Calculated properties

At the DD-PBE0 on HSE06 geometries level, the complex formed by an antimony atom occupying a tin lattice site and a nitrogen atom occupying an oxygen lattice site in tetragonal rutile SnO₂ (charge +1, spin 1/2, about Cs symmetry, nucleus: O with 1 Sb at 2.01 Å and 2 Sn at 2.09 to 2.13 Å, 2.62 Å from the atom with the most spin) shows an isotropic hyperfine interaction with the oxygen-17 nucleus of 5.29 MHz, an anisotropic part b of the ¹⁷O hyperfine interaction (A∥ = a_iso + 2b) of -1.40 MHz, a ¹⁷O quadrupole coupling constant of 6.80 MHz and an atomic spin population (Voronoi partitioning) of -0.001 electrons.